When InW3 (Fm-3m, no. 225) is calculated with PET-OMat-S (machine-learned potential) (remark: doubtful: the cell and its end members may not have kept one structure), the enthalpy of mixing ΔH_mix with respect to pure Im-3m tungsten and Im-3m indium is 593.6 meV atom⁻¹.